r2SCAN meta-GGA run on KAg23S8F8 [P1] finished: modulus of rigidity = 9 GPa, tensile modulus = 26 GPa
DFT (PBEsol) run on perovskite-type DyRh₃B finished: modulus of rigidity = 97 GPa, tensile modulus = 251 GPa
r2SCAN meta-GGA run on Tm₃Al₄ [Immm, orthorhombic] finished: modulus of rigidity = 57 GPa, tensile modulus = 136 GPa
r²SCAN+rVV10 run on Er₅GaS₄ [I4/m, tetragonal] finished: modulus of rigidity = 62 GPa, tensile modulus = 152 GPa
DFT (PBEsol) run on Hf₄CoAg [P4/mmm, tetragonal] finished: modulus of rigidity = 60 GPa, tensile modulus = 156 GPa
r²SCAN+rVV10 run on Li2HfSe2S [Immm] finished: modulus of rigidity = 36 GPa, tensile modulus = 87 GPa
r2SCAN meta-GGA run on UFe3B2 [P6/mmm] finished: modulus of rigidity = 93 GPa, tensile modulus = 241 GPa
DFT (PBEsol) run on Nb₅Si₃B [P6₃/mcm, hexagonal] finished: modulus of rigidity = 138 GPa, tensile modulus = 342 GPa